[PET-OMat-S (machine-learned potential)] Ti2Pt6Si7Ge in Cm, middle pair: pair association energy (negative favors association) = 0.056 eV
[rVV10] Cr2GeSiTe6 in R3, No. 146, 2D sheet, thickness of 2 layers: mean nearest-neighbour (NN) spacing = 2.595 angstrom, height difference Δz between the highest and lowest atoms = 10.42 angstrom, avg. interlayer spacing = 6.931 angstrom
[DFT (PBE)] MoN2W in P63/mmc, No. 194: density of states within about 0.4 eV of the Fermi energy = 0.363 states/eV per atom
[HSEsol] Al4As2PSb in Cm, No. 8: calculated energy gap = 1.4 eV
[r2SCAN meta-GGA] kyanite (Al2O5Si) in P-1, No. 2, vanadium-for-silicon substitution (site 2 of 2), 1 in every 4 substituted: ΔE_sub = 2.2 eV
[PBE+D3(BJ)] Mo2S3Se in Cm, No. 8: lattice parameter along the a axis = 25.14 angstrom, unit-cell edge length b = 3.180 angstrom, c = 5.503 angstrom, lattice angle β of the conventional cell = 102.6 degrees
[DFT (PBEsol)] RbPb2AsBr2 in P-6m2, (11-20) surface, 6.4 Å film: calculated energy gap = 0.5 eV
[DFT (PBE)] BiBr5ClCs2In in I4mm, No. 107: crystallographic density Dx = 4.051 g cm⁻³, mean nearest-neighbour (NN) spacing = 3.114 angstrom, lattice parameter along the a axis = 8.471 angstrom, c = 11.71 angstrom, mean interatomic distance between chlorine and its 2 nearest neighbouring atoms = 2.853 angstrom, mean interatomic distance between bromine and its 2 nearest neighbouring atoms = 2.997 angstrom
[DFT (PBEsol)] magnesite (CMgO3), neutral V_{C}, periodic cell with 30 atoms: calculated maximum gap around the Fermi energy = 2.939 eV, calculated ε(lowest unoccupied) − ε(highest occupied) = 0.000 eV
[rev-vdW-DF2] MoSe2 in P21/m, No. 11, 2D sheet, thickness of 2 layers: mean nearest-neighbour (NN) spacing = 2.547 angstrom, height difference Δz between the highest and lowest atoms = 10.17 angstrom, avg. interlayer spacing = 6.417 angstrom
[HSE06 hybrid DFT] zinc-blende CdO: calculated energy gap = 1.0 eV; vs expt.: CdO (Fm-3m): optical gap = 2.5 eV
[DFT (PBE)] CGeSi4 in P3m1, No. 156, In_{Ge}, biaxially strained by -2% in the ordered crystal's own (0001) plane, 1 out of 4: density of states within about 0.4 eV of the Fermi energy = 0.195 states/eV per atom
[HSE06@PBE] corundum-type In2O3 in R-3c, (0001) surface, 12.3 Å film: ionization potential = 7.4 eV; vs expt.: In2O3 (Ia-3): ionisation energy = 8.15 eV
[DFT (PBEsol)] W2Mo in Cmme, (110) surface, 5.1 Å film (remark: doubtful: it includes the strain energy of another functional's geometry): surface energy per unit area = 3.6 J m-2
[r2SCAN meta-GGA] (110)-oriented pyrite-type NiS2 surface, film thickness 7.8 Å: work function φ = 5.2 eV
[LAK] Al5InN6 in Cm, No. 8, neutral V_{Al} (site 5 of 5), periodic cell with 36 atoms: calculated maximum gap around the Fermi energy = 2.158 eV, calculated ε(lowest unoccupied) − ε(highest occupied) = 0.207 eV